Computed values

Crystal	System	Theory	Remark	²⁹Si principal hyperfine coupling constant (smallest in magnitude) [MHz]	²⁹Si A-tensor principal component of second-largest magnitude [MHz]	Largest-magnitude principal component of A(²⁹Si) [MHz]
c-silicon	point defect Zr_i, charge 0, spin 1, about C3v symmetry, nucleus: Si with 4 Si at 2.34 to 2.47 Å and 1 Zr at 2.78 Å, 2.78 Å from the atom with the most spin, mean of 3 alike	hybrid DFT (HSE06)	the ground state is unsure; not fully relaxed; the isotropic part lacks core polarization	3.13	4.02	-14.4